1. γ-trititanium pentaoxide: HSE06 hybrid DFT hole mass in the heaviest direction 5.6 m_e, hole density of states mass 1.0 m_e, effective density of valence states at 300 K 2.6e+19 per cm³
2. TaTi5O12 (C2/m): HSE06 hybrid DFT hole mass in the heaviest direction 24 m_e, hole density of states mass 3.2 m_e, effective density of valence states at 300 K 1.4e+20 per cm³
3. bilayer ruthenate Ca3Ru2O7: HSE06 hybrid DFT hole mass in the heaviest direction 44 m_e, hole density of states mass 3.6 m_e, effective density of valence states at 300 K 1.7e+20 per cm³
4. InSb2Se (C2/m): HSE06 + SOC hole mass in the heaviest direction 1.4 m_e, hole density of states mass 0.76 m_e, effective density of valence states at 300 K 1.7e+19 per cm³
5. Ba2GaGeN (P21/m): HSE06 hybrid DFT hole mass in the heaviest direction 24 m_e, hole density of states mass 1.1 m_e, effective density of valence states at 300 K 2.8e+19 per cm³
6. Ir2BaO6 (P-31m): HSE06 hybrid DFT hole mass in the heaviest direction 11 m_e, hole density of states mass 11 m_e, effective density of valence states at 300 K 9.1e+20 per cm³
7. MoZnN2 (P63mc): HSE06 + SOC hole mass in the heaviest direction 0.59 m_e, hole density of states mass 0.55 m_e, effective density of valence states at 300 K 1e+19 per cm³
8. tetradymite-type Bi2TeSe2: HSE06 + SOC hole mass in the heaviest direction 1.1 m_e, hole density of states mass 0.66 m_e, effective density of valence states at 300 K 1.3e+19 per cm³
9. In2CdCu2Se5 (Cm): HSE06 + SOC hole mass in the heaviest direction 17 m_e, hole density of states mass 0.93 m_e, effective density of valence states at 300 K 2.3e+19 per cm³
10. VLaOSe2 (C2/m): HSE06 hybrid DFT hole mass in the heaviest direction 3.4 m_e, hole density of states mass 0.55 m_e, effective density of valence states at 300 K 1e+19 per cm³
11. Bi2GeSe4 (R-3m): HSE06 + SOC hole mass in the heaviest direction 0.56 m_e, hole density of states mass 0.22 m_e, effective density of valence states at 300 K 2.6e+18 per cm³
12. strontium iron arsenide (I4/mmm): HSE06 hybrid DFT hole mass in the heaviest direction 4.3 m_e, hole density of states mass 1.3 m_e, effective density of valence states at 300 K 3.6e+19 per cm³
13. zinc(II) sulfide (P3m1): HSE06 + SOC hole mass in the heaviest direction 1.8 m_e, hole density of states mass 1.4 m_e, effective density of valence states at 300 K 4e+19 per cm³; vs measured: ZnS (phase not stated): hole mass = 0.58 m_e
14. Bi2Ba5O2 (P4/mmm): HSE06 + SOC hole mass in the heaviest direction 0.42 m_e, hole density of states mass 0.16 m_e, effective density of valence states at 300 K 1.6e+18 per cm³
15. HgCu2GeTe2Se2 (C2): HSE06 + SOC hole mass in the heaviest direction 0.88 m_e, hole density of states mass 0.35 m_e, effective density of valence states at 300 K 5.2e+18 per cm³
16. FeV2S4 (C2/m): HSE06 hybrid DFT hole mass in the heaviest direction 2.5 m_e, hole density of states mass 2.8 m_e, effective density of valence states at 300 K 1.2e+20 per cm³
17. Sn2Cd2Sb3P (C2): HSE06 + SOC hole mass in the heaviest direction 0.61 m_e, hole density of states mass 0.26 m_e, effective density of valence states at 300 K 3.3e+18 per cm³
18. PtSnTe (Pca21): HSE06 + SOC hole mass in the heaviest direction 0.42 m_e, hole density of states mass 0.66 m_e, effective density of valence states at 300 K 1.4e+19 per cm³
19. Cu2AgSbSe4 (I-42m): HSE06 + SOC hole mass in the heaviest direction 0.65 m_e, hole density of states mass 0.61 m_e, effective density of valence states at 300 K 1.2e+19 per cm³
20. VNiO4 (C2/m): HSE06 hybrid DFT hole mass in the heaviest direction 8.5 m_e, hole density of states mass 5.8 m_e, effective density of valence states at 300 K 3.5e+20 per cm³
21. hexagonal perovskite Ir2MgBa3O9: HSE06 hybrid DFT hole mass in the heaviest direction 12 m_e, hole density of states mass 5.9 m_e, effective density of valence states at 300 K 3.6e+20 per cm³
22. CoAsS (Pmn21): HSE06 + SOC hole mass in the heaviest direction 0.70 m_e, hole density of states mass 0.50 m_e, effective density of valence states at 300 K 9e+18 per cm³
23. Ir3S8 (R-3): HSE06 hybrid DFT hole mass in the heaviest direction 3.2 m_e, hole density of states mass 3.9 m_e, effective density of valence states at 300 K 2e+20 per cm³
24. VO2(B) (C2/m): HSE06 hybrid DFT hole mass in the heaviest direction 21 m_e, hole density of states mass 3.6 m_e, effective density of valence states at 300 K 1.7e+20 per cm³